Simulation summary

amorphous 5:1:3 indium-gallium-zinc oxide, H atom (neighbours In at 1.79 Å (which has 4 O), In at 2.08 Å (5 O); nearest O at 2.77 and 2.84 Å) at an O vacancy holding two H (charge +2; as one H on metal and a hydroxyl; the missing O was bonded to 2 In, 1 Ga and 1 Zn; nearest metals In at 2.2 Å, Zn at 2.2 Å, In at 2.3 Å, Ga at 2.3 Å and In at 3.4 Å)
functional: LAK on r²SCAN geometries
remark: such values missed their lab check, which had only other elements; a learned potential made the glass
electric quadrupole coupling constant C_Q of the ²H nucleus: 0.064 MHz
quadrupolar asymmetry: 0.11

amorphous In-Ga-Zn oxide (In:Ga:Zn = 1:4:1), H atom (of a hydroxyl; nearest O at 1.003 and 1.60 Å; its O has Ga at 1.93 Å (which has 4 O), Ga at 1.98 Å (5 O)) at interstitial H (charge +1; as a hydroxyl; nearest metals Ga at 2.3 Å, Ga at 2.4 Å, Ga at 2.7 Å, Ga at 3.0 Å and Ga at 3.0 Å)
functional: r2SCAN
remark: such values missed their lab check, which had only other elements; a learned potential made the glass
electric quadrupole coupling constant C_Q of the ²H nucleus: 0.185 MHz
quadrupolar asymmetry: 0.10